Simulation summary

| Formula | Case | Method | Perpendicular kinetic energy of the ejecting fragment, t = 13.3 fs [eV] | Perpendicular kinetic energy of the ejecting fragment, t = 26.8 fs [eV] | Perpendicular kinetic energy of the ejecting fragment, t = 41.8 fs [eV] | Perpendicular kinetic energy of the ejecting fragment, t = 56.8 fs [eV] | Perpendicular kinetic energy of the ejecting fragment, t = 74.8 fs [eV] | Perpendicular kinetic energy of the ejecting fragment, t = 95.8 fs [eV] |
|---|---|---|---|---|---|---|---|---|
| rearranged form of bare monoclinic HfO2(001), then modified (added HCl: 2.8 per nm²) | recoil ejection of HfCl from the surface, kick along the outward normal to the group HfCl as a whole, which has 5 Hf-O bonds to the surface and whose Hf lies 2.05 Å below the highest atom, 1.06 nm² cell at 0 K, one trajectory after a recoil of 17.85 eV, the departing fragment being the kicked atoms with any ligands that hung on them, less any that have broken away | r2SCAN molecular dynamics | 16.31 | 14.26 | 12.17 | 10.04 | 7.48 | 4.90 |